Formula	System	Functional	Remark	Result
B20 PtAl	-	GGA-PBEsol	not checked against measurements	areal ballistic conductance for transport normal to the (001) plane 0.205 ×10¹⁵ S/m²; areal ballistic conductance for transport normal to the (110) plane 0.200 ×10¹⁵ S/m²; areal ballistic conductance for transport normal to the (111) plane 0.205 ×10¹⁵ S/m²; orientation-averaged ballistic conductance per unit area 0.203 ×10¹⁵ S/m²
α-cristobalite SiO$_{2}$(101) slab with single (Q3) silanols at a coverage of 4.9 nm⁻²	N atom (in C4H12NSi; bonded to 2 C and Si; accepting an H bond from O) of the adsorbed product of the step O-H* + SiMe2(NMe2)2 → O-SiMe2(NMe2)* + HNMe2, adsorption density 0.61 nm⁻²	HSE06 ΔSCF on r2SCAN+rVV10 geometries	its lab check passed, but had no case like this; the product may have lower forms	N 1s BE (vs. E$_{vac}$ of the adsorbate-free surface, one-point calibration to experiment) 404.61 eV